According to GGA-PBEsol, Ge3 La1 Mg4 in P4/mmm (remark: doubtful) has an elastic stiffness c33 of 93.28 GPa.
At the LDA level, Mn1 Pd1 in P4/mmm shows a net spin moment of 0.00 μ_B/atom.
According to GGA-PBEsol, AlBSb2 in R3m (+2.25% biaxial strain in the (10-10) plane) has a cell volume per atom of 24.1 Å^3/atom.
According to N12, Se5 Te1 Ti3 in R3 has an electronic density of states near the Fermi level (within about 0.2 eV) of 0.402 states/eV per atom.